Simulation summary

Q: What does PBEsol ΔSCF on r²SCAN+rVV10 geometries give for a surface Co atom (bonded to 7 Si, and to I of the adsorbate; 0.5 Å below the adsorbate-free surface's top heavy atom; one of 2 alike) beside intact adsorbed TiI4 on CoSi2(111) (bare, Si-Co-Si termination) (0.91 nm⁻² coverage) (remark: its lab check passed, but had no case like this; partly dissociated, with a bond stretched by over 18%; at best metastable, as a reacted form is lower)?
A: The XPS chemical shift of Co 2p3/2 from the substrate component is -0.21 eV.

Q: What does r²SCAN ΔSCF on r²SCAN+rVV10 geometries give for a surface Co atom (bonded to H and 9 Co, and to Si of the adsorbate; 0.1 Å above the adsorbate-free surface's top heavy atom; one of 3 alike) beside the adsorbed product of the step SiH3* → SiH2* + H* (earlier: SiH4 dissociates at its bond to H) on Co(0001) (clean surface) (1.19 nm⁻² coverage) (remark: its lab check passed, but had no case like this; the product may have lower forms; about the mean of a spin-split line)?
A: The XPS chemical shift of Co 2p3/2 from the substrate component is 0.01 eV, the initial-state part of BE(Co 2p3/2) − BE(substrate Co 2p3/2) is -0.07 eV and the Co 2p3/2 core-level shift from the substrate line (final-state part only) is 0.08 eV.